[PET-OMAD-S (machine-learned potential)] BeCuAs (space group R3̄m): lowest optical phonon at the zone centre (negative if imaginary) = -31.06 cm⁻¹
[r2SCAN] TaIrCoNi (space group I4̄m2), in the unit cell of TaIrPtNi: lowest optical phonon at the zone centre (negative if imaginary) = 86.35 cm⁻¹
[PBEsol] Ca2Ti2SnSiO10 (space group C2), +1.5% biaxial strain in the (010) plane: lowest optical phonon at the zone centre (negative if imaginary) = -166.3 cm⁻¹
[PBEsol] NaBeAs (space group P6̄m2): lowest optical phonon at the zone centre (negative if imaginary) = 129.8 cm⁻¹
[N12] HfAg2 (space group P6/mmm): lowest optical phonon at the zone centre (negative if imaginary) = 83.11 cm⁻¹
[r2SCAN] ScNb₃Zr₂ (space group P6̄2m): lowest optical phonon at the zone centre (negative if imaginary) = -47.02 cm⁻¹
[Stillinger-Weber (force field)] CdHgZn₂Se₄ (space group P4̄2m), +1.5% shear deformation between [110] and [001]: lowest optical phonon at the zone centre (negative if imaginary) = 81.70 cm⁻¹
[PBEsol] GaPO4 (space group I-4): lowest optical phonon at the zone centre (negative if imaginary) = 127.4 cm⁻¹, mean lattice thermal conductivity at 300 K = 6.081 W/(m K), lattice thermal conductivity across the c axis at 300 K = 6.677 W/(m K), lattice thermal conductivity along the c axis at 300 K = 4.889 W/(m K), mean lattice thermal conductivity at 300 K with a single isotope of each element = 6.094 W/(m K)